DFT results

Calculations on SiHCl3* → SiCl3* + H* on a RuSi(110) slab (CsCl type, Ru/Si-terminated) with a preadsorbed Si coverage of 14.4 nm⁻² (surface cell area 0.97 nm²) with optB88-vdW//rev-vdW-DF2 (remark: the same calculation in rev-vdW-DF2 missed its lab check on clean surfaces' barriers; the surface itself rearranges) yield a reverse activation barrier from the separately adsorbed products of 1.46 eV.
Calculations on the decomposition of SiH4* to SiH3* + H* over silicon-terminated Mo3Si(110) with preadsorbed iodine (6.7 atoms/nm²) (surface cell area 1.35 nm²) with RPBE//rev-vdW-DF2 (remark: the layer rearranges into a higher form than its reference, and a lower one may exist) yield a reverse activation barrier from the separately adsorbed products of 0.52 eV and an energy of the transition state relative to the gas-phase reactant of 1.61 eV.
Calculations on H2O* → OH* + H* on Si-terminated PtSi(011) (b < a < c) with 15.8 Si nm⁻² preadsorbed (surface cell area 1.58 nm²) with RPBE//rev-vdW-DF2 (remark: the surface itself rearranges; the layer rearranges into a lower form than its reference; an adsorbed state may be short-lived; the search may have missed a lower arrangement of the layer) yield a reverse activation barrier from the separately adsorbed products of 1.70 eV.
Calculations on the reaction NH* + O* → OH* + N* on Si-terminated CoSi2(111) precovered with 9.9 N per nm² (1.12 nm² cell) with rev-vdW-DF2 (remark: this method missed its lab check on clean surfaces' barriers; the surface itself rearranges; the layer rearranges into a higher form than its reference, and a lower one may exist; the program warned about an electronic state; may include a further rebuilding of the surface) yield a reverse activation barrier from the separately adsorbed products of 0.46 eV.
With rev-vdW-DF2, we obtain for fluorine-assisted abstraction N2H4* + F* → NH2NH* + HF* on Mo(321) precovered with 10.8 F per nm² (surface cell area 1.11 nm²) (remark: this method missed its lab check on clean surfaces' barriers) a reverse activation barrier from the separately adsorbed products of 0.56 eV.
With r2SCAN+rVV10//rev-vdW-DF2, we obtain for the reaction (Cp)* → cyclo[CCHCHCHCH]* + H* on Ni-terminated δ-Ni2Si(100) (axes b < a < c) precovered with 15.3 Si per nm² (1.05 nm² cell) (remark: the same calculation in rev-vdW-DF2 missed its lab check on clean surfaces' barriers; the barrier may be too high, as the path starts above the reactants' lowest state) a reverse activation barrier from the separately adsorbed products of 1.50 eV and an energy of the transition state less that on the clean surface, both relative to the gas of 1.44 eV.
Calculations on the reaction CO* → C* + O* on Si-terminated NbSi2(10-12) precovered with 11.7 O per nm² (surface cell area 1.53 nm²) with r2SCAN+rVV10//rev-vdW-DF2 (remark: the same calculation in rev-vdW-DF2 missed its lab check on clean surfaces' barriers; the surface itself rearranges; the layer has a lower arrangement that the search missed; may include a further rebuilding of the surface) yield a reverse activation barrier from the separately adsorbed products of 1.31 eV.
Calculations on the decomposition of HI* to H* and I* on the (110) surface of Al3Ta, Al-terminated and precovered with 6.5 I per nm² (surface cell area 1.4 nm²) with rev-vdW-DF2 (remark: this method missed its lab check on clean surfaces' barriers; the surface itself rearranges; the layer rearranges into a lower form than its reference; the layer rearranges into a higher form than its reference, and a lower one may exist; an adsorbed state may be short-lived; the layer has a lower arrangement that the search missed; the products may have a lower form, or attract) yield a reverse activation barrier from the separately adsorbed products of 0.98 eV.
Calculations on SiH2Cl2(ads) → SiHCl2(ads) + H(ads) on Me-amd-precovered (3.2 nm⁻²) Co/Si-terminated CoSi(100) (1.56 nm² cell, Me-amd: N,N'-dimethylacetamidinate) with optB88-vdW//rev-vdW-DF2 (remark: the same calculation in rev-vdW-DF2 missed its lab check on clean surfaces' barriers; the layer rearranges into a lower form than its reference; the layer has a lower arrangement that the search missed; only an estimate, as no saddle converged) yield a reverse activation barrier from the separately adsorbed products of 0.53 eV.
With RPBE//rev-vdW-DF2, we obtain for the splitting of an adsorbed H2 molecule into 2 H adatoms on O-precovered Ir(211), O coverage 9.1 nm⁻² (surface cell area 1.09 nm²) (remark: the layer rearranges into a lower form than its reference; the layer has a lower arrangement that the search missed; the search may have missed a lower arrangement of the layer; the saddle is mainly another motion than the bond's breaking) a reverse activation barrier from the separately adsorbed products of 0.85 eV.
With RPBE//rev-vdW-DF2, we obtain for the dissociation of adsorbed SiH3Cl into adsorbed SiH2Cl and H on Ni/Si-terminated NiSi(111) with 6.9 preadsorbed Cl atoms per nm² (surface cell area 1.16 nm²) (remark: the layer rearranges into a higher form than its reference, and a lower one may exist) a reverse activation barrier from the separately adsorbed products of 0.68 eV.
With RPBE//rev-vdW-DF2, we obtain for the reaction SiH3CH3* → CH3* + SiH3* on Si-terminated tetragonal MoSi2(112) precovered with 4.0 N(CH3)2 per nm² (1.24 nm² cell) (remark: an adsorbed state may be short-lived; the barrier may be too low, as DFT didn't follow the whole path) a reverse activation barrier from the separately adsorbed products of 1.65 eV.
With r2SCAN+rVV10//rev-vdW-DF2, we obtain for HCOOH* → CHOH* + O* on Ru(0001) already carrying 2.9 × 10¹⁴ CH2CHCH2/cm² (surface cell area 1.02 nm²) (remark: the same calculation in rev-vdW-DF2 missed its lab check on clean surfaces' barriers; an adsorbed state may be short-lived) a reverse activation barrier from the separately adsorbed products of 1.17 eV.
With optB88-vdW//rev-vdW-DF2, we obtain for the Si3H8* → SiH3SiH2* + SiH3* step on Si-terminated NiSi2(111) already holding 1.7 PF3* per nm² (surface cell area 1.15 nm²) (remark: the same calculation in rev-vdW-DF2 missed its lab check on clean surfaces' barriers; an adsorbed state may be short-lived; only an estimate, as no saddle converged) a reverse activation barrier from the separately adsorbed products of 2.04 eV.
With optB88-vdW//rev-vdW-DF2, we obtain for the elementary step AlH(CH3)2* → Al(CH3)2* + H* on the Al-terminated (001) surface of θ-phase CuAl2 at a preadsorbed I coverage of 6.8 nm⁻² (surface cell area 1.46 nm²) (remark: the same calculation in rev-vdW-DF2 missed its lab check on clean surfaces' barriers; the surface itself rearranges; the layer rearranges into a higher form than its reference, and a lower one may exist) a reverse activation barrier from the separately adsorbed products of 1.07 eV.
Calculations on SiHCl3* scission to SiHCl2* + Cl* on Si-terminated IrSi (011) (axis convention b < a < c) precovered by 19.1 Ir nm⁻² (surface cell area 1.57 nm²) with rev-vdW-DF2 (remark: this method missed its lab check on clean surfaces' barriers; an adsorbed state may be short-lived; the surface itself rearranges; the saddle is mainly another motion than the bond's breaking) yield a reverse activation barrier from the separately adsorbed products of 1.77 eV.